Simulation summary

| Compound | Symmetry | System | Functional | Result |
|---|---|---|---|---|
| ordered Si₀.₅Ge₂.₅Sb₄ | No. 6 | - | GGA-PBE | E_form 0.2 eV per atom |
| ordered In₀.₅Ga₀.₅Se | No. 160 | - | DFT-LDA | VRH shear modulus G 17.99 GPa; Young's modulus E in the Hill approximation 45.11 GPa; c11 84.62 GPa; c12 24.93 GPa; c13 13.61 GPa |
| Fe₁₂Li₂P₇ | No. 174 | - | GGA-PBE | max. atomic spin moment m_s 1.280 μ_B |
| NbLaBa₂O₆ | No. 12 | (001) plane strained biaxially by +1% | GGA-PBEsol | theoretical minimum direct band gap 3.224 eV |
| Si₅C₃Ge₂ | No. 156 | - | SCAN | E_form 0.1 eV per atom |
| tungsten mononitride | No. 194 | (0001) plane strained biaxially by -3% | GGA-PBE | electronic DOS in a window of about ±0.2 eV centered on the Fermi energy 0.339 states/eV per atom; E(ε) − E(0) 49.25 meV per atom; average in-plane normal stress (+ tensile, − compressive) -26.81 GPa |
| Ga₂ReHf₆ | No. 189 | - | GGA-PBE | electronic DOS in a window of about ±0.2 eV centered on the Fermi energy 0.999 states/eV per atom |
| VTaO₅ | No. 26 | - | GGA-PBEsol | E_form -2.5 eV per atom |
| MoWS₃Se | No. 156 | 1 GPa | DFT-LDA | theoretical band gap 0.6 eV |
| Ga₂In₂SSe₃ | No. 156 | (0001) plane strained biaxially by +2.4% | HSE06@PBE | theoretical band gap 0.6 eV |
| Heusler FeNi₂Si | No. 225 | - | GGA-PBE | magnetic moment per atom 0.8 μ_B/atom |
| AuLiNa₆S₄ | No. 12 | - | GGA-PBE | electron band mass 0.40 m₀ |